crystal & space group & theory & volume [A^3/atom] \\
\hline
BeAg2SiTe2Se2 & C2 & LAK & 27 \\